Simulation summary

When monoclinic ScMg2Si2 (space group #12) is calculated with r²SCAN, the atomic volume is 20.7 Å^3/atom.